Calculations on an As_{Se} center (6-fold site) in a sheet of Sb4SSe2Te3 (1 in 4) with GGA-PBE (remark: doubtful) yield a net spin magnetisation per cell of 0.334 Bohr magnetons and a maximum local spin moment of 0.058 Bohr magnetons.

Experiment gives bulk In0.5Ga0.5Sb (alloy, F-43m) a band gap of 0.43 eV. With r2SCAN meta-GGA, we obtain for the (11-20) surface of ordered In0.5Ga0.5Sb (space group P3m1, trigonal) (9.1 Å film) a calculated minimum direct energy gap of 1.244 eV.